{"formula": "layered LiCoO2", "sg": "R-3m", "xc": "HSE06 hybrid DFT", "calculated lowest direct bandgap [eV]": 4.341}
{"formula": "palmierite-type Ba3P2O8", "case": "shear strain of +2.25% between the [1-100] and [11-20] directions", "xc": "HISS", "calculated lowest direct bandgap [eV]": 7.922}
{"formula": "ScAlN2", "sg": "P4/nmm", "xc": "GLLB-SC", "calculated lowest direct bandgap [eV]": 1.630}
{"formula": "Ba2CuAuO4", "sg": "C2/m, monoclinic", "xc": "HSE06 hybrid DFT", "calculated lowest direct bandgap [eV]": 2.709, "directional harmonic mean hole mass ⟨1/m_h*⟩⁻¹ [m_e]": 1.259, "G_Hill [GPa]": 27.95, "VRH Young's modulus [GPa]": 75.13, "VRH Poisson's ratio": 0.344, "longitudinal acoustic velocity (polycrystalline average) [km/s]": 4.039}